Calculated properties

formula & space group & theory & remark & energy of mixing from Fe5Si3 and Co5Si3 in the Cmmm structure [meV/atom] \\
\hline
Co₃Fe₂Si₃ & #38 & PBEsol & doubtful: the cell and its end members may not have kept one structure & 36.11 \\